Na3PSe4 (P-421c, tetragonal); GGA-PBE; formation energy -0.8 eV per atom